Calculated properties

We ran rev-vdW-DF2 on the band of the O-H stretch of OH bonded to Hf and Si (one mode per cell) at the reacting site after the step O-H* + HfCp(NMe2)3 → O-Hf(NMe2)3* + CpH on SiO<sub>2</sub>(101) (α-cristobalite, 4.9 single silanols/nm²) (1.6 nm² supercell) (remark: the product may have lower forms) and found that its average interatomic distance in the bonds that stretch is 0.979 Å.